With r²SCAN+rVV10, we obtain for Zn4CsSb3 (P4/mmm, No. 123) an elastic shear modulus of 14 GPa and a Young's modulus of elasticity of 38 GPa.
With r²SCAN, we obtain for Sn4IrNa (I4/mcm, No. 140) an elastic shear modulus of 27 GPa and a Young's modulus of elasticity of 63 GPa.
With r²SCAN, we obtain for GaHf2Sb3 (P-4m2, No. 115) an elastic shear modulus of 66 GPa and a Young's modulus of elasticity of 163 GPa.
With r²SCAN, we obtain for chalcopyrite CaGeN2 an elastic shear modulus of 55 GPa and a Young's modulus of elasticity of 143 GPa.
Calculations on Re2Hf (P63/mmc, No. 194) with r²SCAN yield an elastic shear modulus of 79 GPa and a Young's modulus of elasticity of 216 GPa.
In experiments on Ni (Fm-3m), the shear modulus is 76 GPa (electroformed). In experiments on Ni (fcc, Fm-3m), the Young's modulus is 199.5 GPa. Calculations on Ni (Fm-3m, No. 225) (no spin) with r²SCAN yield an elastic shear modulus of 78 GPa and a Young's modulus of elasticity of 211 GPa.
Calculations on NaHS (P3112, No. 151) with r²SCAN yield an elastic shear modulus of 6.4 GPa and a Young's modulus of elasticity of 17 GPa.
With r²SCAN, we obtain for NaSiH3 (Pnma, No. 62) an elastic shear modulus of 9.8 GPa and a Young's modulus of elasticity of 25 GPa.
Calculations on IrRhBa2N2 (I4/mmm, No. 139) with r²SCAN+rVV10 yield an elastic shear modulus of 43 GPa and a Young's modulus of elasticity of 111 GPa.
With GGA-PBE, we obtain for NaOH (C2/c, No. 15) an elastic shear modulus of 11 GPa and a Young's modulus of elasticity of 27 GPa.
Calculations on ReOCl3 (C2/m, No. 12) with r²SCAN+rVV10 yield an elastic shear modulus of 24 GPa and a Young's modulus of elasticity of 59 GPa.
Calculations on NiBe4Al (F-43m) with r²SCAN yield an elastic shear modulus of 152 GPa and a Young's modulus of elasticity of 340 GPa.